1. gallium(III) arsenide (GaAs) (space group F-43m), H_i at the 90° Ga-core Shockley partial, Burgers vector 1/6⟨112⟩, line along ⟨110⟩, glide plane (111), core structure: glide set, with the double-period reconstruction, one defect per 16.0 Å of line: dielectric-dependent r²SCAN hybrid on r²SCAN geometries (remark: the same calculation in r2SCAN missed its lab check in Si; includes the potential of a charged line, which depends on the cell) defect–dislocation binding energy for q = +1, positive for attraction 1.59 eV
2. Ru (space group P63/mmc), Nb on Ru's site at the prismatic ⟨a⟩ edge dislocation, Burgers vector 1/3⟨11-20⟩, line along [0001], glide plane (1-100), one defect per 8.5 Å of line: GGA-PBEsol (remark: the same calculation in r2SCAN missed its lab check in other metals) Eb to the dislocation, positive if attractive 1.25 eV
3. elemental silicon (Si) (space group Fd-3m), carbon on the silicon site at the undissociated 60° dislocation, Burgers vector 1/2⟨110⟩, line along ⟨110⟩, glide plane (111), core structure: glide set, with a 5/7 ring and its core atoms paired along the line, one defect per 15.4 Å of line: r²SCAN (remark: this method missed its lab check; the clean dislocation would itself be charged) defect–dislocation binding energy for q = 0, positive for attraction 1.33 eV
4. carborundum (SiC) (space group P6_3mc), H_i at the 90° C-core Shockley partial in the basal plane, 4H polytype, Burgers vector 1/3⟨1-100⟩, line along ⟨11-20⟩, glide plane (0001), core structure: glide set, with the double-period reconstruction, one defect per 12.3 Å of line: HSE06 on r²SCAN geometries (remark: the same calculation in r2SCAN missed its lab check in Si) Eb to the dislocation (Eb > 0 attractive), EF − E_VBM = 0.49 eV 1.31 eV, Eb to the dislocation (Eb > 0 attractive), EF − E_VBM = 2.91 eV 1.69 eV
5. molybdenum (Mo) (space group Im-3m), tungsten replacing molybdenum at the 71-degree mixed (1/2)⟨111⟩ dislocation, Burgers vector 1/2⟨111⟩, line along ⟨111⟩, glide plane (110), one defect per 8.1 Å of line: GGA-PBEsol (remark: the same calculation in r2SCAN missed its lab check in other metals; only the best place tried, as it's hardly bound or is repelled) Eb to the dislocation, positive if attractive -0.01 eV
6. germanium (Ge) (space group Fd-3m), Ni_Ge at the 30° Shockley partial, Burgers vector 1/6⟨112⟩, line along ⟨110⟩, glide plane (111), core structure: glide set, with its core atoms paired along the line, one defect per 16.1 Å of line: r²SCAN (remark: this method missed its lab check in Si) defect–dislocation interaction energy at EF = Eg/2 above the VBM, attraction counted as positive, charge -2 at the core and -1 in bulk 0.72 eV, defect–dislocation binding energy for q = 0, positive for attraction 0.78 eV, defect–dislocation binding energy for q = -1, positive for attraction 0.79 eV, defect–dislocation binding energy for q = -2, positive for attraction 0.93 eV
7. gallium(III) nitride (GaN) (space group P6_3mc), substitutional Mn on the Ga site at a mixed-type threading dislocation with b = a + c, Burgers vector 1/3⟨11-23⟩, line along [0001], glide plane (1-100), lowest core structure found, one defect per 10.4 Å of line: r²SCAN (remark: this method missed its lab check in Si; may not be converged with the cell's size) defect–dislocation binding energy for q = 0, positive for attraction 1.76 eV, defect–dislocation binding energy for q = +2, positive for attraction 2.45 eV, defect–dislocation binding energy for q = +1, positive for attraction 1.75 eV, defect–dislocation binding energy for q = -1, positive for attraction 1.25 eV
8. wolfram (W) (space group Im-3m), interstitial carbon atom at the 1/2⟨111⟩ edge dislocation, Burgers vector 1/2⟨111⟩, line along ⟨112⟩, glide plane (110), one defect per 7.7 Å of line: r²SCAN on PBEsol geometries (remark: this method missed its lab check) Eb to the dislocation, positive if attractive 2.18 eV